compound & symmetry & method & theoretical electronic band gap [eV] & experiment \\
\hline
Mg4CrN4Se & #82 & r2SCAN+rVV10 & 2.00 & - \\
Zn2AuGaTe4 & #121 & HSEsol & 1.28 & - \\
NiAl2O4 & Imma & r2SCAN+U & 2.99 & NiAl2O4 (spinel, Fd-3m): optical gap 3.34 eV (ceramic, 298 K, direct-transition plot, UV-Vis absorption) \\
Li3Al3SbAsTe2Br2 & #25 & DD-RSH-CAM with spin-orbit coupling & 2.26 & - \\
Zn9In(CN2)10 & #1 & DFT-HSE06 & 3.19 & - \\
AlMo(PO4)3 & #148 & DFT-HSE06 & 2.86 & - \\
Na9TlCl10 & Cmmm & DFT-HSE06 & 3.19 & - \\
ZnInAlSnN4 & #4 & r2SCAN+rVV10 & 1.28 & - \\
Li2BaSi & #59 & DFT-HSE06 & 0.00 & - \\
Cs2LiGe3As & #160 & DFT-HSE06 & 1.79 & - \\
Ba3BiO5 & #5 & DFT-HSE06 & 0.81 & - \\
La4O4SeS2 & #38 & G0W0 with spin-orbit coupling & 3.68 & - \\
Ag2GeTeS2 & #44 & r2SCAN+rVV10 & 0.40 & - \\
ArXe35 & #187 & DFT-HSE06 & 7.38 & - \\
Ba3(BO3)2 (barium orthoborate) & #167 & GW (G0W0@r2SCAN) & 6.89 & - \\
MgVO2 & #141 & DFT-HSE06 & 2.84 & - \\